Simulation summary

## elemental silicon, Al_Si–Pt_Si complex, charge 0, spin 1/2, about C1 symmetry, nucleus: Si with 4 Si at 2.35 to 2.36 Å, 3.78 Å from the atom with the most spin
DD-PBE0 on HSE06 geometries results
net spin on the atom (in its Voronoi cell): 0.025 electrons

## gas-phase reaction InMe2(dmae) → InMe2 + dmae, dmae: 2-dimethylaminoethoxo
a collision-limit estimate on ωB97M(2)//PBE0-D3(BJ) results
remark: not checked against measurements
log10 of an upper bound on the high-pressure rate constant in s⁻¹ (200 °C): -24.2
log10 of an upper bound on the high-pressure rate constant in s⁻¹ (300 °C): -16.4
log10 of an upper bound on the high-pressure rate constant in s⁻¹ (400 °C): -10.9

## fluorinated wurtzite ZnO(0001) surface with an initial bridging F coverage of 5.6 nm⁻² and 5.5 O atoms per nm² each replaced by 2 F atoms, removal of one surface atom as ZnF2(g), 1.08 nm² cell
rev-vdW-DF2//r2SCAN+rVV10 results
remark: not checked against measurements; an upper bound; the polar slab has an unscreened field
removal energy (at the easiest site found, with any ligands taken from the surface): 3.26 eV

## gaseous CF2Cl⁺, singlet, cation of: chlorodifluoromethyl radical
ωB97X-D3(BJ) results
zero-point energy: 0.342 eV

## non-crystalline InGaZnO4 formed by cooling at 3 kelvin per picosecond, O atom (neighbours Ga at 1.86 Å (which has 4 O), Ga at 1.89 Å (3 O), Zn at 1.96 Å (4 O); 2.89 Å from the defect) at an O vacancy (charge +1; the missing O was bonded to 1 Ga and 2 Zn; nearest metals Ga at 1.8 Å, Zn at 2.1 Å, Zn at 2.1 Å, Zn at 3.2 Å and Zn at 3.5 Å)
LAK on r2SCAN geometries results
remark: not checked against measurements; a learned potential made the glass; this form is never the stable one in HSE06
isotropic ¹⁷O hyperfine coupling: -70.5 MHz
principal ¹⁷O hyperfine value (smallest in size): -60.7 MHz
principal ¹⁷O hyperfine value (middle in size): -61.2 MHz
principal ¹⁷O hyperfine value (largest in size): -89.5 MHz

## cubic Rh7Lu4Ge6 [Im-3m], r2SCAN structure
r2SCAN with spin–orbit coupling + Boltzmann transport with a constant relaxation time results
remark: the same calculation in r2SCAN missed its lab check on Hall coefficients for a constant mean free path; the mean Hall coefficient's sign depends on the scattering that is assumed
ordinary weak-field Hall coefficient at 295 K (negative if electron-like): -1.29 ×10⁻¹⁰ m³/C

## gas-phase negative-ion formation process MgH + e⁻ → H⁻ + Mg
CCSD(T)//ωB97X-D3(BJ) results
remark: not checked against measurements
thermochemical threshold energy at 0 K: 0.54 eV

## F_O in a stack of (001)-oriented m-HfO2 between (001)-oriented TaC electrodes, 2.1 Å from the electrode's outer plane at interface 1, at a site bonded to 2 Hf + 1 Ta, 7.5×10¹³ per cm²
r2SCAN results
remark: one site in one model; only metastable here
number of Bader electrons that the electrode gains from the defect: 0.32
length of the F atom's shortest bond, to Hf: 2.24 Å
Bader charge of the F atom: -0.82 e

## reaction 2 Ru(chd)(CO)3(g) + 3 SiH3N(CH3)2(g) → Ru2Si3(s) + 2 C6H6(g) + 3 CH3NCH2(g) + 6 CO(g) + 8 H2(g), chd: 1,3-cyclohexadiene
CCSD(T) with measured sublimation enthalpies and rev-vdW-DF2's formation energy of the solid results
reaction enthalpy at 298 K: 3.39 eV

## gas-phase reaction ZrCl(OMe)3 → Zr(OMe)3 + Cl
a collision-limit estimate on CCSD(T)//PBE0-D3(BJ) results
remark: not checked against measurements
log10 of an upper bound on the high-pressure rate constant in s⁻¹ (200 °C): -36.9
log10 of an upper bound on the high-pressure rate constant in s⁻¹ (300 °C): -27.3
log10 of an upper bound on the high-pressure rate constant in s⁻¹ (400 °C): -20.6

## the reaction Rh(CH2CHCH2)3* → Rh(CH2CHCH2)2* + CH2CHCH2* on Rh(111) precovered with 3.8 NH per nm², 1.57 nm² cell
RPBE//rev-vdW-DF2 results
remark: the clean surface was searched harder than the layer; only an estimate, as no saddle converged; it binds differently on the clean surface; the clean surface's value is doubtful
energy of the transition state less that on the clean surface, both relative to the gas: 0.36 eV

## amorphous ternary oxide containing indium and gallium in a mole ratio of 2 to 1, O atom (bonded to 3 Ga; 3.65 Å from the defect) at an O vacancy (charge +2; the missing O was bonded to 3 In and 1 Ga; nearest metals In at 2.1 Å, Ga at 2.1 Å, In at 2.4 Å, In at 2.7 Å and Ga at 3.1 Å)
r2SCAN results
remark: such values missed their lab check; a learned potential made the glass
quadrupole coupling C_Q of ¹⁷O: 5.84 MHz
field-gradient asymmetry η: 0.75

## elementary step SiHN(C(CH3)(NCH3))(CH3)* → SiH* + Me-amd* on NiSi(111) with mixed Ni/Si termination, Me-amd: N,N'-dimethylacetamidinate
harmonic transition-state theory on rev-vdW-DF2 results
remark: this method missed its lab check on barriers; the surface itself rearranges; the saddle has no imaginary mode on a rigid slab
log10 of the forward rate constant in s⁻¹ (200 °C): 11.1
log10 of the forward rate constant in s⁻¹ (300 °C): 11.6
log10 of the forward rate constant in s⁻¹ (400 °C): 12.0

## gas-phase dissociative electron attachment e⁻ + WO2(OH)(OtBu) → WO(OH)(OtBu)⁻ + O
PBE0-D3(BJ)//ωB97X-D3(BJ) results
remark: not checked against measurements
thermochemical threshold energy at 0 K: 6.32 eV

## vapor-phase W(CO)4(NH3) splitting into neutral W(CO)3(NH3) and CO fragments
ωB97M-V//ωB97X-D3(BJ) results
remark: not checked against measurements
bond dissociation energy at 0 K: 1.72 eV

## amorphous Al2O3/amorphous In3GaZn2O8 heterostructure, mean line of the regular Ga atoms inside the amorphous In3GaZn2O8 in a stack
PBEsol on HSE06 geometries results
remark: one small model of the interface
standard deviation over atoms of the initial-state Ga 2p shift: 0.24 eV